{"formula": "Li2TiCrS4", "sg": "P2/m", "xc": "r²SCAN", "remark": "without LO-TO splitting", "highest-frequency Γ mode without LO–TO splitting [cm^-1]": 360}